{"compound": "adsorbed N2 species on the N-terminated (10-11) facet of ε-phase TaN", "method": "rev-vdW-DF2", "shortest bond from adsorbate N to surface Ta [Å]": 2.01, "N-N bond length within the adsorbate [Å]": 1.36}